| formula | case | theory | remark | onset of the O K-edge absorption (where the cross-section reaches 0.25 Mb) [eV] | centroid of the O K-edge absorption (over 528 to 548 eV) [eV] | peak energy of the O K-edge absorption (1st of 2 peaks) [eV] | peak energy of the O K-edge absorption (2nd of 2 peaks) [eV] |
|---|---|---|---|---|---|---|---|
| amorphous InGaZnO4 | O atom (neighbours Ga at 1.81 Å (which has 4 O), Zn at 1.93 Å (4 O), Zn at 2.00 Å (4 O)), defect-free, quenched sample 7, 1 eV broadening, energy scale calibrated to ZnO's measured peak | r2SCAN with a full core hole | such values missed their lab check; a learned potential made the glass | 532.22 | 538.61 | 534.4 | 545.3 |